{"compound": "TbNiGe₂(001) surface", "space_group": "No. 63", "system": "NM calculation", "method": "DFT-PBEsol", "surface energy [J/m2]": 1.19}